Within r2SCAN+rVV10, AlGa2SbTe6 (P1, No. 1) is found to have a density of 5.39 g cm⁻³, a formation energy with respect to competing phases of 26 meV per atom and an atomization energy per atom of 3.09 eV per atom.

Within r2SCAN+rVV10, Ag2TeO2 (P2_1, No. 4) is found to have a density of 7.84 g cm⁻³, a formation energy with respect to competing phases of 45 meV per atom, an atomization energy per atom of 3.54 eV per atom and a DOS at the Fermi level of 0.11 per eV per atom.

GeNbSbO5 (P1) was studied in r2SCAN+rVV10, where its density equals 5.82 g cm⁻³, its formation energy with respect to competing phases equals 66 meV per atom and its atomization energy per atom equals 5.57 eV per atom.

ZnPdIrRuNiY (Cm, No. 8) was studied in DFT (r2SCAN), where its density equals 11.07 g cm⁻³, its formation energy with respect to competing phases equals 79 meV per atom, its atomization energy per atom equals 5.09 eV per atom and its DOS at the Fermi level equals 0.62 per eV per atom.

Within r2SCAN+rVV10, Cu3Ge2Sb5 (R-3m, No. 166) is found to have a density of 6.68 g cm⁻³, a formation energy with respect to competing phases of 38 meV per atom, an atomization energy per atom of 3.41 eV per atom and a DOS at the Fermi level of 0.18 per eV per atom.

Within r2SCAN+U, Cr2Al2FeCu5O10 (C2/m, No. 12) is found to have a density of 5.40 g cm⁻³ and a formation energy with respect to competing phases of 6 meV per atom.

LiGeSe (P-3m1, No. 164) was studied in DFT-PBEsol, where its density equals 3.95 g cm⁻³, its formation energy with respect to competing phases equals 67 meV per atom and its DOS at the Fermi level equals 0.04 per eV per atom.

Within r2SCAN+U, DyNiPtO4 (C2) is found to have a density of 10.13 g cm⁻³ and a formation energy with respect to competing phases of 119 meV per atom.

Within DFT (r2SCAN), Sn3LaSi3 (P3, No. 143) is found to have a density of 5.58 g cm⁻³, a formation energy with respect to competing phases of 55 meV per atom, an atomization energy per atom of 4.22 eV per atom and a DOS at the Fermi level of 0.36 per eV per atom.

MgHfO3 (R-3) was studied in DFT (r2SCAN), where its density equals 7.27 g cm⁻³, its formation energy with respect to competing phases equals 56 meV per atom and its atomization energy per atom equals 6.73 eV per atom.

CaZnUO5 (P-1) was studied in DFT (r2SCAN), where its density equals 6.14 g cm⁻³, its formation energy with respect to competing phases equals 82 meV per atom and its atomization energy per atom equals 5.84 eV per atom.

Within DFT (r2SCAN), Ga6HgGeAs8 (F-43m, No. 216) is found to have a density of 5.68 g cm⁻³, a formation energy with respect to competing phases of 61 meV per atom, an atomization energy per atom of 3.06 eV per atom and a DOS at the Fermi level of 0.06 per eV per atom.

GaGeTe (R-3m, No. 166) was studied in vdW-DF3-opt2, where its density equals 5.32 g cm⁻³, its formation energy with respect to competing phases equals 1 meV per atom and its DOS at the Fermi level equals 0.01 per eV per atom. Experiment gives it a density of 5.46 g/cm³ (rhombohedral, calculated from lattice parameters, X-ray).

LaMg3N3 (Pnma) was studied in DFT (r2SCAN), where its density equals 4.36 g cm⁻³, its formation energy with respect to competing phases equals 125 meV per atom and its atomization energy per atom equals 4.32 eV per atom.

Within r2SCAN+rVV10, Cu5InTe4 (P1) is found to have a density of 6.74 g cm⁻³, a formation energy with respect to competing phases of 26 meV per atom, an atomization energy per atom of 3.48 eV per atom and a DOS at the Fermi level of 0.07 per eV per atom.

Within DFT (r2SCAN), Co3ZrGe3 (Pnma, No. 62) is found to have a density of 8.25 g cm⁻³, a formation energy with respect to competing phases of 57 meV per atom, an atomization energy per atom of 4.81 eV per atom and a DOS at the Fermi level of 0.10 per eV per atom.

Within DFT (r2SCAN), Mn3Ta2Ge (P-3m1, No. 164) is found to have a density of 12.41 g cm⁻³, a formation energy with respect to competing phases of 132 meV per atom, an atomization energy per atom of 5.00 eV per atom and a DOS at the Fermi level of 0.53 per eV per atom.

Within DFT (r2SCAN), Ta2Ti2N3 (R-3m, No. 166) is found to have a density of 10.63 g cm⁻³, a formation energy with respect to competing phases of 43 meV per atom, an atomization energy per atom of 7.17 eV per atom and a DOS at the Fermi level of 0.45 per eV per atom.

Co9MnZrTm5Si2 (P6_3mc, No. 186) was studied in DFT (r2SCAN), where its density equals 9.59 g cm⁻³, its formation energy with respect to competing phases equals 52 meV per atom and its DOS at the Fermi level equals 0.46 per eV per atom.

Mn3ZnTe4 (P4/nmm, No. 129) was studied in r2SCAN+rVV10, where its density equals 5.41 g cm⁻³, its formation energy with respect to competing phases equals 36 meV per atom and its atomization energy per atom equals 3.28 eV per atom.

Within DFT (r2SCAN), CuYLa2O5 (Pmmm, No. 47) is found to have a density of 5.86 g cm⁻³, a formation energy with respect to competing phases of 217 meV per atom and an atomization energy per atom of 6.35 eV per atom.

GaCuO3 (P2_1/c, No. 14) was studied in DFT (r2SCAN), where its density equals 6.32 g cm⁻³, its formation energy with respect to competing phases equals 48 meV per atom and its atomization energy per atom equals 4.36 eV per atom.

Sn8Pd9NiHf7Sc (R3m, No. 160) was studied in DFT (r2SCAN), where its density equals 10.44 g cm⁻³, its formation energy with respect to competing phases equals 70 meV per atom, its atomization energy per atom equals 5.18 eV per atom and its DOS at the Fermi level equals 0.43 per eV per atom.

V12Fe5B2 (Cmmm) was studied in DFT-PBEsol, where its density equals 7.08 g cm⁻³, its formation energy with respect to competing phases equals 50 meV per atom and its DOS at the Fermi level equals 0.86 per eV per atom.